DFT results

Within r2SCAN meta-GGA, HfZrPtCu (Amm2) is found to have an interband contribution to ε2 at 0.5 eV of 81, an interband contribution to ε2 at 0.75 eV of 44, an interband contribution to ε2 at 1 eV of 39, an interband contribution to ε2 at 1.25 eV of 34, an interband contribution to ε2 at 1.5 eV of 30 and an interband contribution to ε2 at 2 eV of 18.